DFT results

When an In atom (bonded to 5 O; 3.73 Å from the defect) at interstitial H (charge +1; as a hydroxyl; nearest metals In at 2.6 Å, In at 2.7 Å, In at 3.0 Å, In at 3.1 Å and In at 3.1 Å) in a-InZnO (In:Zn = 2:1) is calculated with r2SCAN (remark: such values missed their lab check, which had only other elements; a learned potential made the glass; includes a lasting rearrangement of the glass), the ¹¹⁵In NMR quadrupolar coupling parameter C_Q is 333 MHz and the EFG asymmetry parameter η is 0.34. When an In atom (bonded to 6 O; 2.76 Å from the defect) at interstitial H (charge +1; as a hydroxyl; nearest metals In at 2.5 Å, In at 2.5 Å, In at 2.8 Å, In at 3.0 Å and In at 3.3 Å) in amorphous phase of In-Ga-Zn-O with 4:1:1 cation stoichiometry is calculated with r2SCAN (remark: such values missed their lab check, which had only other elements; a learned potential made the glass), the ¹¹⁵In NMR quadrupolar coupling parameter C_Q is 188 MHz and the EFG asymmetry parameter η is 0.72. When an In atom (bonded to 5 O; to 6 O without the defect; 2.66 Å from the defect) at an O vacancy (charge +2; the missing O was bonded to 3 In and 1 Zn; nearest metals Zn at 1.8 Å, In at 2.5 Å, In at 2.7 Å, In at 2.7 Å and Zn at 3.0 Å) in a-InZnO (In:Zn = 1:1) is calculated with r2SCAN (remark: such values missed their lab check, which had only other elements; a learned potential made the glass; includes a lasting rearrangement of the glass), the ¹¹⁵In NMR quadrupolar coupling parameter C_Q is -316 MHz and the EFG asymmetry parameter η is 0.73. When an In atom (bonded to 5 O; 2.57 Å from the defect) at interstitial H (charge +1; as a hydroxyl; nearest metals In at 2.5 Å, In at 2.5 Å, In at 2.6 Å, In at 2.7 Å and In at 3.5 Å) in a-InZnO (In:Zn = 1:2) is calculated with LAK on r²SCAN geometries (remark: such values missed their lab check, which had only other elements; a learned potential made the glass; includes a lasting rearrangement of the glass; the sign means little, as η is near 1), the ¹¹⁵In NMR quadrupolar coupling parameter C_Q is -196 MHz. We ran HSE06 on r²SCAN geometries on an In atom (bonded to 5 O; 3.24 Å from the defect) at interstitial H (charge -1; as H on metal; nearest metals In at 1.7 Å, Ga at 2.5 Å, Ga at 3.1 Å, Ga at 3.1 Å and In at 3.2 Å) in amorphous In-Ga-Zn oxide (In:Ga:Zn = 1:2:1) (remark: such values missed their lab check, which had only other elements; a learned potential made the glass; usually not the lowest form at this charge) and found that its ¹¹⁵In NMR quadrupolar coupling parameter C_Q is -166 MHz. We ran r2SCAN on an In atom (bonded to 5 O; 3.81 Å from the defect) at interstitial H (charge +1; as a hydroxyl; nearest metals In at 2.6 Å, Ga at 2.6 Å, In at 2.7 Å, In at 2.8 Å and In at 3.5 Å) in a-InGaO (In:Ga = 2:1) (remark: such values missed their lab check, which had only other elements; a learned potential made the glass) and found that its ¹¹⁵In NMR quadrupolar coupling parameter C_Q is -336 MHz and its EFG asymmetry parameter η is 0.87. When an In atom (bonded to 6 O at 2.10 to 2.28 Å) in a-InGaO (In:Ga = 3:1) (quenched sample no. 5, free of defects) is calculated with r2SCAN (remark: such values missed their lab check, which had only other elements; a learned potential made the glass), the ¹¹⁵In NMR quadrupolar coupling parameter C_Q is -193 MHz and the EFG asymmetry parameter η is 0.41. When an In atom (bonded to 5 O at 2.09 to 2.24 Å) in amorphous phase of In-Ga-Zn-O with 2:1:3 cation stoichiometry (quenched sample no. 7, free of defects) is calculated with HSE06 on r²SCAN geometries (remark: such values missed their lab check, which had only other elements; a learned potential made the glass), the ¹¹⁵In NMR quadrupolar coupling parameter C_Q is 300 MHz. We ran r2SCAN on an In atom (bonded to 6 O at 2.10 to 2.28 Å) in amorphous In-Ga-Zn oxide (In:Ga:Zn = 3:1:1) (defect-free, quenched sample 7) (remark: such values missed their lab check, which had only other elements; a learned potential made the glass) and found that its ¹¹⁵In NMR quadrupolar coupling parameter C_Q is 187 MHz and its EFG asymmetry parameter η is 0.82. When an In atom (with a share of the trapped electrons; neighbours O at 2.14, 2.18 and 2.33 Å; nearest metal Zn at 2.70 Å; 1.86 Å from the defect) at an O vacancy holding one H (charge -1; as H on metal; the missing O was bonded to 1 In, 1 Ga and 1 Zn; nearest metals Zn at 1.7 Å, In at 1.9 Å, Ga at 2.3 Å, Ga at 2.6 Å and Ga at 3.1 Å) in amorphous form of InGaZnO4 is calculated with r2SCAN (remark: such values missed their lab check, which had only other elements; a learned potential made the glass; it may ionize in a larger cell; metals trap two of the electrons, and in HSE06 such forms are almost never as stable as charge +1), the ¹¹⁵In NMR quadrupolar coupling parameter C_Q is -345 MHz and the EFG asymmetry parameter η is 0.72. When an In atom (bonded to 5 O; 3.61 Å from the defect) at an O vacancy holding one H (charge -1; as H on metal; the missing O was bonded to 1 In and 2 Ga; nearest metals Ga at 1.8 Å, In at 2.4 Å, Ga at 2.8 Å, In at 3.4 Å and Ga at 3.5 Å) in amorphous In-Ga-Zn oxide (In:Ga:Zn = 3:2:1) is calculated with r2SCAN (remark: such values missed their lab check, which had only other elements; a learned potential made the glass; it may ionize in a larger cell; metals trap two of the electrons, and in HSE06 such forms are almost never as stable as charge +1), the ¹¹⁵In NMR quadrupolar coupling parameter C_Q is 190 MHz and the EFG asymmetry parameter η is 0.75. When an In atom (bonded to 6 O; 3.82 Å from the defect) at interstitial H (charge -1; as H on metal; nearest metals Zn at 1.6 Å, Zn at 1.9 Å, In at 2.0 Å, Zn at 2.2 Å and In at 3.4 Å) in amorphous phase of In-Ga-Zn-O with 5:1:6 cation stoichiometry is calculated with r2SCAN (remark: such values missed their lab check, which had only other elements; a learned potential made the glass; usually not the lowest form at this charge), the ¹¹⁵In NMR quadrupolar coupling parameter C_Q is -116 MHz and the EFG asymmetry parameter η is 0.87. When an In atom (bonded to 5 O; 3.95 Å from the defect) at interstitial H (charge -1; as H on metal; nearest metals Zn at 1.7 Å, In at 1.9 Å, Zn at 2.2 Å, In at 2.5 Å and Zn at 2.9 Å) in amorphous In-Zn oxide (In:Zn = 1:3) is calculated with HSE06 on r²SCAN geometries (remark: such values missed their lab check, which had only other elements; a learned potential made the glass; usually not the lowest form at this charge), the ¹¹⁵In NMR quadrupolar coupling parameter C_Q is 186 MHz. We ran r2SCAN on an In atom (bonded to 5 O; 3.48 Å from the defect) at an O vacancy holding one H (charge -1; as H on metal; the missing O was bonded to 4 In; nearest metals In at 1.7 Å, In at 1.9 Å, In at 2.6 Å, In at 2.6 Å and In at 4.0 Å) in amorphous In-Ga-Zn oxide (In:Ga:Zn = 10:1:1) (remark: such values missed their lab check, which had only other elements; a learned potential made the glass; it may ionize in a larger cell; metals trap two of the electrons, and in HSE06 such forms are almost never as stable as charge +1) and found that its ¹¹⁵In NMR quadrupolar coupling parameter C_Q is 142 MHz and its EFG asymmetry parameter η is 0.65. We ran r2SCAN on an In atom (bonded to 6 O at 2.09 to 2.33 Å) in a-InGaO (In:Ga = 1:1) (quenched sample no. 5, free of defects) (remark: such values missed their lab check, which had only other elements; a learned potential made the glass) and found that its ¹¹⁵In NMR quadrupolar coupling parameter C_Q is 177 MHz and its EFG asymmetry parameter η is 0.38. We ran LAK on r²SCAN geometries on an In atom (bonded to 4 O; 3.76 Å from the defect) at an O vacancy (charge +2; the missing O was bonded to 3 In; nearest metals In at 2.1 Å, In at 2.2 Å, In at 2.5 Å, In at 3.4 Å and In at 3.8 Å) in amorphous In2O3 (remark: such values missed their lab check, which had only other elements; a learned potential made the glass) and found that its ¹¹⁵In NMR quadrupolar coupling parameter C_Q is -108 MHz.